Simulation summary

Calculations on tetragonal (P42/nmc) Hf$_{0.5}$Zr$_{0.5}$O$_2$ doped with 6.25 at.% Sn (cation basis) (zero external stress, random alloy modelled by one Hf$_{15}$Zr$_{15}$Sn$_2$O$_{64}$ SQS) with GGA-PBEsol (remark: the same calculation in r2SCAN+rVV10 missed its lab check) yield an energy relative to the polar orthorhombic Pca2_1 phase of 46.5 meV per formula unit.